Calculated properties

According to rev-vdW-DF2, pseudomorphic Fe on Co(0001) (remark: the same calculation in r2SCAN+rVV10 missed its lab check on wetting; a layer relaxed to another structure in this method) has an incremental formation energy per atom of layer 1 vs. unstrained bulk metal (negative values indicate wetting) of 0.20 eV, an incremental formation energy per atom of layer 2 vs. unstrained bulk metal of 0.12 eV, an energy per unit area to cover the bare substrate with one monolayer taken from the bulk metal of 0.59 J m-2, an adsorption energy per atom of the first monolayer, free-atom reference (positive = exothermic) of 4.84 eV and an energy per atom to bury the first monolayer beneath the top substrate layer of -0.04 eV.
At the PBE0-D3(BJ)//ωB97X-D3(BJ) level, the gas-phase reaction Li(allyl) → Li + allyl (remark: not checked against measurements) shows a D_0 of 2.01 eV.
At the B2GP-PLYP-D3(BJ)//ωB97X-D3(BJ) level, gaseous IrCp(CO)(PF3) (name: carbonyl(cyclopentadienyl)(trifluorophosphine)iridium) (remark: not checked against measurements) shows a vertical IE of 7.84 eV, an adiabatic ionisation potential (AIP) of 7.52 eV, an adiabatic electron affinity EA_ad of 0.48 eV and a vertical electron detachment energy of the anion of 1.57 eV.
At the PBE0-D3(BJ)//ωB97X-D3(BJ) level, gas-phase negative ion formation via e⁻ + MoO₂Cl₂(AsH₃) → MoO₂Cl(AsH₃)⁻ + Cl (remark: not checked against measurements; a ground state's spin is unsure) shows a thermodynamic threshold energy at 0 K of 1.63 eV.